First-principles data

Y4ZrRuRhN (C2), (11-1) surface by GGA-PBEsol → E_surf 1.45 J/m2
CuPS (Pnma), (010) surface by r2SCAN+rVV10 → E_surf 0.73 J/m2